Computed values

According to PBEsol, Ti3Si4C7 (R3m) has a hole effective mass (harmonic mean over directions) of 0.782 m₀, a Voigt–Reuss–Hill shear modulus of 53.80 GPa, an E_Hill of 147.8 GPa, an elastic stiffness c11 of 365.1 GPa and an elastic stiffness c12 of 116.3 GPa.
According to r²SCAN, PdAl2F6 (Fm-3m) has a hole effective mass (harmonic mean over directions) of 1.748 m₀.
According to PBEsol, InSbO3 (R3m) has a hole effective mass (harmonic mean over directions) of 1.887 m₀, a Voigt–Reuss–Hill shear modulus of 25.37 GPa, an E_Hill of 68.81 GPa, an elastic stiffness c11 of 158.4 GPa and an elastic stiffness c12 of 100.2 GPa.
At the mTASK level, BTeF (R3m) (remark: doubtful) shows a hole effective mass (harmonic mean over directions) of 0.235 m₀.
At the r2SCAN+D3(BJ)-ATM level, K2GaCl5 (I4mm) (remark: doubtful) shows a hole effective mass (harmonic mean over directions) of 2.483 m₀.
At the r²SCAN level, NaScS2 (R3m) shows a hole effective mass (harmonic mean over directions) of 0.536 m₀.
At the PBEsol level, AuCuGa2O4 (P-6m2) (remark: doubtful: the gap is so narrow that the bands may be inverted) shows a hole effective mass (harmonic mean over directions) of 0.415 m₀.
At the PBEsol level, ordered Mg0.4Zn0.6S0.4Te0.6 (Imm2) shows a hole effective mass (harmonic mean over directions) of 0.436 m₀, a Voigt–Reuss–Hill shear modulus of 19.96 GPa, an E_Hill of 52.82 GPa, a maximum zone-centre vibrational frequency of the computational cell of 341.1 cm-1, a Poisson's ratio (Hill) of 0.323 and a longitudinal sound velocity vl (polycrystalline) of 4.139 km/s.
At the r²SCAN level, ordered Al0.25In0.75As0.25Sb0.75 (Cm) shows a hole effective mass (harmonic mean over directions) of 0.078 m₀, a maximum zone-centre vibrational frequency of the computational cell of 319.5 cm-1 and an energy relative to the composition-weighted average of In4AsSb3 and Al4AsSb3 in their I-42m forms of 2.590 meV atom⁻¹.
At the r²SCAN level, ordered Cs0.5RbNa1.5As (R-3m) (remark: doubtful) shows a hole effective mass (harmonic mean over directions) of 1.357 m₀.
According to HSE06, Sr2CuAgF8 (Fmmm) (remark: doubtful) has a hole effective mass (harmonic mean over directions) of 2.306 m₀.
According to MS-PBEl, LiAlTe2O8 (C2/m) (remark: doubtful) has a hole effective mass (harmonic mean over directions) of 3.340 m₀.
At the r²SCAN level, YSc5AlN7 (R3m) shows a hole effective mass (harmonic mean over directions) of 0.408 m₀.
According to PBEsol, ordered Cs0.5Rb0.5ZnP (P-3m1) has a hole effective mass (harmonic mean over directions) of 0.187 m₀, a Voigt–Reuss–Hill shear modulus of 27.11 GPa, an E_Hill of 66.24 GPa, an elastic stiffness c11 of 106.3 GPa and an elastic stiffness c12 of 30.42 GPa.
At the PBEsol level, ordered Hf0.75Zr0.25O2 (P2/m) shows a hole effective mass (harmonic mean over directions) of 1.943 m₀, a Voigt–Reuss–Hill shear modulus of 103.2 GPa, an E_Hill of 268.3 GPa, a Poisson's ratio (Hill) of 0.300 and a longitudinal sound velocity vl (polycrystalline) of 6.562 km/s.
According to PBEsol, BaCa3Te4 (Cmmm) has a hole effective mass (harmonic mean over directions) of 0.326 m₀, a Voigt–Reuss–Hill shear modulus of 22.45 GPa, an E_Hill of 56.29 GPa, a Poisson's ratio (Hill) of 0.254 and a longitudinal sound velocity vl (polycrystalline) of 3.799 km/s.